Computed values

HSE06 predicts that a substitutional H on an O site in amorphous gallium zinc oxide (Ga/Zn = 2/1) (mean over sites) (remark: a learned potential made the glass; not checked against measurements; the RPA puts such levels lower in energy; some of its traps are shallow in r2SCAN, and may ionise in a larger cell) has a (+1/-1) level's depth below the conduction band minimum of -0.22 eV and a +1/-1 defect level depth below the conduction band edge (positive = below EC), after any hop to a lower-energy site in each charge state of -0.27 eV.
r²SCAN ΔSCF on HSE06 geometries predicts that a Si atom (bonded to 4 Si at 2.32 to 2.37 Å; 3.2 Å from the defect's centre; 7.9 Å into the Si from the interface) at interstitial H (charge +1; 8.3 Å into the Si from the interface) in a stack of Si₃N₄ layer on the (001) surface of silicon (remark: atoms' shifts narrowly missed their lab check; one small model of the interface; the frozen core made Si's shifts 12% too large in test molecules) has a Si 2p core-level shift relative to the same atom in the defect-free structure of 0.42 eV.
r²SCAN+rVV10 predicts that one CO molecule in hybrid organosilica glass (SiCOH) with CH₂ substituted for one in four bridging oxygens (simulation cell Si₃₂C₁₆O₄₈H₃₂) (at one cell's lowest site, centred 2.76 Å from the nearest atom of the undisturbed glass, closest contact O to H 2.49 Å) (remark: not checked against measurements; the glass is a bond-switching model) has an energy of solution from the gas phase (negative if energetically favourable) of -0.30 eV and a solution-energy zero-point correction ΔE_ZPE of 0.03 eV.
ωB97M-V//PBE0-D3(BJ) gives the gas-phase reaction PtI2 → PtI + I (remark: not checked against measurements; spin-orbit coupling is treated only roughly; the program warned about an electronic state) a ΔH_298K of reaction of 206.2 kJ mol⁻¹.
CCSD(T)//ωB97X-D3(BJ) predicts that gaseous CoI (name: cobalt monoiodide) (remark: not checked against measurements; a ground state's spin is unsure) has an adiabatic electron affinity (AEA) of 1.55 eV.
ωB97X-D3(BJ) gives gaseous SiMe2(SiH3)⁻ (singlet, anion of: dimethyl(silyl)silicon) a zero-point energy of 2.637 eV.
LAK + Boltzmann transport with a constant mean free path predicts that Nb2C (P-3m1) (r2SCAN structure) (remark: the same calculation in r2SCAN missed its lab check; the lattice has imaginary phonons at 295 K in one or more functionals) has a normal Hall coefficient at 295 K (low field along a, negative for n-type conduction) of -17.6 ×10⁻¹⁰ m³/C, a low-field ordinary Hall coefficient RH at 295 K for B ∥ c of -15.0 ×10⁻¹⁰ m³/C and a 295 K ordinary Hall coeff. (low field, avg. over directions, − for electrons, + for holes) of -16.8 ×10⁻¹⁰ m³/C.
HSE06 (partly with r²SCAN force constants) + T-matrix and Boltzmann transport gives an interstitial copper atom (Cuᵢ) in zinc-blende GeSi (ordered model, charge +1, no free-carrier scattering, 1e20 defects/cm³) (remark: the same calculation in r2SCAN missed its lab check on dopants that give free carriers; the real, disordered material conducts heat much less well) a defect contribution to the mean phonon scattering rate at 0.5 THz of 0.012 ns⁻¹, a defect contribution to the mean phonon scattering rate at 1 THz of 0.38 ns⁻¹, a defect contribution to the mean phonon scattering rate at 1.5 THz of 9.9 ns⁻¹, a defect contribution to the mean phonon scattering rate at 2 THz of 230 ns⁻¹, a defect contribution to the mean phonon scattering rate at 3 THz of 54 ns⁻¹ and a defect contribution to the mean phonon scattering rate at 4 THz of 49 ns⁻¹.